First-principles data

AlCl3 adsorbed on bare Re(0001) (coverage 0.95 per nm², intact) was studied in rev-vdW-DF2 (remark: the same calculation in r2SCAN+rVV10 missed its lab check), where its adsorption energy with respect to 1/2 Al2Cl6(g) equals -1.66 eV.
Within rev-vdW-DF2, subsurface interstitial O under the Si-terminated MnP-type RhSi(011) surface (axes b < a < c, 1.3 O atoms/nm², most stable site up to 2.15 Å deep) is found to have a lowest of the three vibrational frequencies of O (host atoms fixed) of 232 cm^-1, an O vib. freq. (fixed host, 2nd highest of 3 modes) of 618 cm^-1 and a highest of the three vibrational frequencies of O (host atoms fixed) of 642 cm^-1.
the gas-phase dissociation HfF4(thf)⁺ (in loosely held pieces) → HfF4⁺ + THF (thf: tetrahydrofuran) was studied in ωB97M-V//ωB97X-D3(BJ) (remark: not checked against measurements), where its E_diss at 0 K equals 5.07 eV.
The reaction O-H* + HfCl4 → O-HfCl3* + HCl on a-HfO2 with an OH site density of 6.7 sites/nm² (slab cell with a surface area of 1.19 nm²) was studied in r2SCAN+rVV10 (remark: this method missed its lab check on barriers; one patch of a glass that a learned potential made), where its energy barrier with respect to the adsorbed state equals 1.20 eV and its E_TS relative to the separated reactants equals -1.64 eV.
Within transition-state theory on rev-vdW-DF2//r2SCAN+rVV10, the reaction [C2H4S2]H* + HfCl4 → [C2H4S2]HfCl3* + HCl at a full inhibitor layer of 1,2-ethanedithiol (bound by ethanedithiol + NH2* → C2H5S2* + NH3; 3.4 per nm²) on a-Si3N4 with an areal density of 4.3 per nm² for NH2 and 4.3 per nm² for NH (in-plane cell area 1.16 nm², pressure of the gas 10 Pa) (remark: not checked against measurements; its edge-sharing tetrahedra may be unusually reactive; one patch of a glass that a learned potential made; the reference layer relaxed to a lower form; the slab has a lower form; with estimated vibrations) is found to have a base-10 logarithm of the per-site net rate in s⁻¹ at 150 °C, assuming no competing reactions of -0.6, a base-10 logarithm of the per-site net rate in s⁻¹ at 250 °C, assuming no competing reactions of -0.6 and a base-10 logarithm of the per-site net rate in s⁻¹ at 350 °C, assuming no competing reactions of -0.6.
the Rh + Hg system (two neutral atoms in free space) (lowest-energy electronic solution found, vs. two non-interacting atoms) was studied in scalar-relativistic ωB97M-V (remark: not checked against measurements), where its interatomic potential at 1.5 Å equals 33.92 eV, its interatomic potential at 1.6 Å equals 21.99 eV, its interatomic potential at 1.8 Å equals 8.691 eV, its interatomic potential at 2 Å equals 2.885 eV, its interatomic potential at 2.2 Å equals 0.347 eV and its interatomic potential at 2.4 Å equals -0.558 eV.
the Be + Ca system (two neutral atoms in free space) (lowest-energy electronic solution found, vs. two non-interacting atoms) was studied in scalar-relativistic r2SCAN (remark: not checked against measurements), where its interatomic potential at 0.3 Å equals 853.4 eV, its interatomic potential at 0.35 Å equals 593.6 eV, its interatomic potential at 0.4 Å equals 426.7 eV, its interatomic potential at 0.45 Å equals 316.9 eV, its interatomic potential at 0.5 Å equals 243.0 eV and its interatomic potential at 0.6 Å equals 153.6 eV.
Within ωB97M-V//ωB97X-D3(BJ), the gas-phase dissociation YH(OEt)2⁺ → YH(OEt)⁺ + OEt (remark: not checked against measurements; a structure keeps a stray imaginary mode) is found to have an E_diss at 0 K of 2.25 eV.
Within r²SCAN, Ti at the coincidence interface of Cu(111) with Ti-terminated TiN(111) (most stable site, one solute atom per 0.66 nm², matched at 4:3 surface cells, rotated by 30°, TiN strained by -2.4% and -2.4%) (remark: an idealized interface, with no sites tried inside the TiN) is found to have a d_min(Ti-Cu) at the Ti solute of 2.51 angstrom, a d_min(Ti-Ti) at the solute of 2.51 angstrom, a Bader charge on the Ti solute atom of 1.10 e, a m_Hirshfeld of the Ti solute of 0.54 μB and a Voronoi volume of the Ti solute of 13.1 Å^3.
An O atom (bonded to 2 In, 1 Ga and 1 Zn; 3.69 Å from the defect) at an O vacancy holding one H (charge +1; as H on metal; the missing O was bonded to 1 Ga and 3 Zn; nearest metals Ga at 1.8 Å, Zn at 2.1 Å, Zn at 2.3 Å, Zn at 2.8 Å and Zn at 2.9 Å) in a-InGaZnO4 (cooling rate 270 K/ps) was studied in r²SCAN (remark: such values missed their lab check; a learned potential made the glass), where its nuclear quadrupole coupling constant C_Q of ¹⁷O equals 3.20 MHz and its quadrupole asymmetry parameter η equals 0.73.
Within r2SCAN+rVV10, a surface Cu atom (bonded to 9 Cu, and to Cl of the adsorbate; level with the adsorbate-free surface's top heavy atom; one of 9 alike) beside reacted SbCl3 (split into Sb (on Cu) and 3 × Cl (on Cu)) on clean Cu(111) surface (coverage 1.14 × 10¹⁴ cm⁻²) (remark: other products may be lower) is found to have a shortest Cu–Cu bond length of 2.47 angstrom, a maximum Cu–Cu bond length of 2.58 angstrom and a bond length between surface Cu and adsorbate Cl of 2.37 angstrom.
The reaction MoF6 → MoF5* + F* on clean Ru(0001) surface (slab cell with a surface area of 1.01 nm²) was studied in RPBE//r2SCAN+rVV10 (remark: r2SCAN+rVV10 missed its lab check on barriers), where its energy barrier with respect to the adsorbed state equals 0.04 eV and its E_TS relative to the separated reactants equals 0.26 eV.
an antipolar o-ZrO2 (001) film (Pbca, freestanding, 6 cation layers thick) (Miller indices referred to a 10.1 × 5.3 × 5.1 Å cell, 5 H2O adsorbed per 53 Å² surface cell on each side) was studied in r2SCAN+rVV10 (remark: not checked against measurements; some molecules are loosely bound and turn easily; sensitive to the arrangement of H), where its effective coordination number (ECN) in cation layer 1, counting from the face with higher E_vac equals 6.9, its effective coordination number (ECN) in cation layer 2, counting from the face with higher E_vac equals 6.8, its effective coordination number (ECN) in cation layer 3, counting from the face with higher E_vac equals 6.8, its effective coordination number (ECN) in cation layer 4, counting from the face with higher E_vac equals 6.8, its effective coordination number (ECN) in cation layer 5, counting from the face with higher E_vac equals 6.8 and its effective coordination number (ECN) in cation layer 6, counting from the face with higher E_vac equals 6.7.
The reaction Si-H + NH3 → Si-NH2 + H2 of one molecule with one Si-H bond in hydrogenated amorphous silicon nitride (SiN:H) with 20% H (modelled as Si44N62H26) (at one 1.49 Å bond picked for a low product, with the attacked Si bonded to 1 H and 3 N, and the leaving H to 1 Si, in the product) was studied in r2SCAN+rVV10 (remark: the glass is a bond-switching model; other bonds change too), where its d(Si–N) between the attacked atom and the N from the molecule equals 1.81 angstrom.
Within PBEsol ΔSCF on r2SCAN+rVV10 geometries, an N atom (bonded to H and 2 C, and to Mo of the surface) of intact adsorbed imidazole on clean Mo(110) surface (coverage 0.89 × 10¹⁴ cm⁻²) (remark: not checked against measurements) is found to have a core-level N 1s binding-energy shift (relative to N bonded to H and 2 C in gaseous imidazole, after adding the adsorbate-free surface's work function) of -2.16 eV.
the gas-phase reaction cyclo[CH2CH2CH2CH2CH2CH2] → cyclo[CH2CH2CH2CH2CHCH] + H2 was studied in rev-vdW-DF2//ωB97M-V (remark: the same calculation in ωB97M-V missed its lab check on main-group barriers), where its ΔH‡_298 (single step) equals 455.0 kJ mol⁻¹.